First-principles data

monoclinic ZrO2, beryllium dopant on a zirconium site, charge -1, spin 1/2, about C1 symmetry, nucleus: O with 3 Zr at 2.12 to 2.27 Å and 1 O at 2.19 Å, with the most spin / DFT-HSE06 (remark: this charge is never the stable one) / ¹⁷O principal hyperfine coupling constant (smallest in magnitude) 64.1 MHz / ¹⁷O principal hyperfine coupling constant (middle by magnitude) 64.5 MHz / ¹⁷O HFC principal value Aii (greatest in magnitude) -244 MHz / core-polarization contribution to the ¹⁷O isotropic hyperfine coupling constant 88.6 MHz
α-Al2O3 (R-3c), Re on Al's site, charge -1, spin 1/2, about C1 symmetry, nucleus: O with 3 Al at 1.81 to 1.93 Å and 1 Re at 2.09 Å, 2.09 Å from the atom with the most spin / DFT-HSE06 / ¹⁷O principal hyperfine coupling constant (smallest in magnitude) 2.77 MHz / ¹⁷O principal hyperfine coupling constant (middle by magnitude) 4.67 MHz / ¹⁷O HFC principal value Aii (greatest in magnitude) -13.5 MHz / core-polarization contribution to the ¹⁷O isotropic hyperfine coupling constant 2.95 MHz